Computed values

r²SCAN with HSE06 band edges run on wurtzstannite Cu2HgGeS4, Hg_{Cu}, defect formation energy minimized over growth conditions (remark: further charges may be stable) finished: formation energy with Fermi level at valence band top (charge +1) = -0.16 eV, formation energy with Fermi level at valence band top (charge 0) = 1.01 eV
r²SCAN+rVV10 run on Mn(SCN)2 (C2/m) finished: layer thickness between outermost nuclei = 3.38 Å, layer spacing in the crystal = 5.95 Å, shortest contact between layers = 3.58 Å
r2SCAN meta-GGA run on Nb5Mn3(100) surface (P4/mmm, No. 123), top layer half a plane of Nb2Mn2, then Nb3Mn finished: surface energy = 3.02 J/m²
r2SCAN meta-GGA run on Ga4As3N (P-43m) finished: nearest neighbours (Ga–N) = 2.07 Å, nearest neighbours (Ga–As) = 2.42 Å
r²SCAN+rVV10 run on C12H16CaK2N12O16 (C2/m), (110) surface, ending in 2 H over 2 O finished: outer atoms move out from slab middle (H) = 0.04 Å
r²SCAN with HSE06 band edges run on breyite (CaSiO3), La_{Ca}, site multiplicity 2, Wyckoff letter i, coordinates 0.41, 0.77, 0.35 (remark: further charges may be stable) finished: unpaired electrons (charge +1) = 0.00, unpaired electrons (charge 0) = 1
r²SCAN+rVV10 with HSE06 band edges run on chalcopyrite-type ZnSnSb2, C_{Sb}, defect formation energy minimized over growth conditions finished: formation energy with Fermi level at valence band top (charge 0) = 2.88 eV, formation energy with Fermi level at valence band top (charge -1) = 2.89 eV
r2SCAN meta-GGA run on Ba3Zn4Si2 (C2/m), (20-1) surface, ending in half a plane of Zn over Ba finished: work function = 2.69 eV
HSE06 hybrid DFT run on SbAsSe3 (Pnma, No. 62), Se_{i} finished: transition level above valence band (+2/0) = 0.61 eV, transition level below conduction band (+2/0) = 0.33 eV
r2SCAN meta-GGA run on BeS (P42/mnm), (100) surface, ending in Be over S, from the bulk band edges finished: ionization potential = 6.75 eV
PBE0 run on monoclinic HfO2 (P2_1/c, No. 14), Ba_{Hf}–Mg_{Hf} pair (remark: the host may rearrange around Ba_Hf–Mg_Hf(-2)) finished: transition level above valence band (-2/-4) = 3.03 eV
r²SCAN+rVV10 with HSE06 band edges run on K2AgSbS4 (Pnn2, No. 34), Si_{Sb} (remark: further charges may be stable) finished: transition level above valence band (0/-1) = 0.76 eV, transition level below conduction band (0/-1) = 1.44 eV